Cd2S5Zn3 (space group Cm) | HLE17 | calculated largest gap near EF 2.587 eV | calculated HOMO-LUMO gap 2.587 eV